- dried amorphous SiO2, with strained, exposed Si and 1.4 free OH per nm², reaction [C2H6N]* + Ru(tmm)(CO)3 → [C2H6N]Ru(tmm)(CO)2* + CO (Ru(tmm)(CO)3 = tricarbonyl(trimethylenemethane)ruthenium) at a full inhibitor layer of (dimethylamino)trimethylsilane (bound by SiMe3(NMe2) → SiC3H9* + C2H6N*; 0.7 per nm²), 1.45 nm² cell, gas at 10 Pa: transition-state theory on r²SCAN+rVV10 (remark: not checked against measurements; an unconfirmed saddle; one patch of a glass that a learned potential made; the slab has a lower form; with estimated vibrations) log10 of net reaction events per site per second at 150 °C, disregarding competing reactions -19.9, log10 of net reaction events per site per second at 250 °C, disregarding competing reactions -16.3, log10 of net reaction events per site per second at 350 °C, disregarding competing reactions -13.8
- bare Ru(0001), reaction RuO4 → RuO3* + O* at a full inhibitor layer of butanoic acid (bound by nPrCOOH → C4H7O2* + ½ H2; 6.3 per nm²), less one molecule per cell,, 1.57 nm² cell, gas at 10 Pa: transition-state theory on rev-vdW-DF2//r²SCAN+rVV10 (remark: not checked against measurements; from a constrained structure, not a true saddle; the adsorbed precursor is ionized, so this holds only at about one per cell; the inhibitors move aside, over an unknown barrier; the rate leaves out the wait in a deeper state, so may be far too fast; the top may be a constrained point on the way into the layer; with estimated vibrations) log10 of net reaction events per site per second at 150 °C, disregarding competing reactions -1.1, log10 of net reaction events per site per second at 250 °C, disregarding competing reactions -0.8, log10 of net reaction events per site per second at 350 °C, disregarding competing reactions -0.6